Simulation summary

[r2SCAN + T-matrix and Boltzmann transport] MgO, Pb on the Mg site, charge +2, no free-carrier scattering, 1e20 defects/cm³ (remark: this method missed its lab check on dopants that give free carriers; the defect's scattering is probably a little low): mean phonon-defect scattering rate (2 THz) = 8.4 ns⁻¹, mean phonon-defect scattering rate (3 THz) = 150 ns⁻¹, mean phonon-defect scattering rate (4 THz) = 450 ns⁻¹, mean phonon-defect scattering rate (6 THz) = 94 ns⁻¹, mean phonon-defect scattering rate (8 THz) = 94 ns⁻¹, mean phonon-defect scattering rate (12 THz) = 210 ns⁻¹